Calculated properties

When a Hf atom (bonded to 7 O at 2.04 to 2.21 Å; 3.4 Å from the defect's centre; 4.1 Å into the monoclinic HfO2 from the interface) at interstitial H (charge +1; 4.8 Å into the monoclinic HfO2 from the interface) in a stack of (001)-oriented monoclinic HfO2 on amorphous SiO2 is calculated with HSE06 ΔSCF (remark: atoms' shifts narrowly missed their lab check; one small model of the interface; the frozen core made Hf's shifts 21% too large in test molecules), the defect-induced shift in the Hf 4f binding energy of the same atom is 0.22 eV.